[PBEsol] Ag3Cu3Pt in Cmcm: atomic volume = 14 A^3/atom
[r2SCAN] ordered Hf0.5Zr0.5SnSe4 in P-1 (remark: doubtful: the average over energy may be far from the value at the Fermi level itself, and can even change the other way): density of states within about 0.4 eV of the Fermi energy = 0.236 states/eV per atom
[rev-vdW-DF2] carbon ditelluride (CTe2) in P4_2/mnm: atomic volume = 35 A^3/atom
[PBEsol] Pb3Hg2S2Te3 in Cm, +1.6% uniaxial strain along [010]: E(ε) − E(0) = 0.791 meV per atom, uniaxial stress (+ tensile, − compressive) = 0.577 GPa